{"formula": "Hf2IrCu", "sg": "Fm-3m", "case": "on the lattice of Hf2FeCu", "xc": "HLE17", "electronic density of states near the Fermi level (within about 0.2 eV) [states/eV per atom]": 0.777, "average band velocity magnitude at E_F [10⁵ m/s]": 3.842}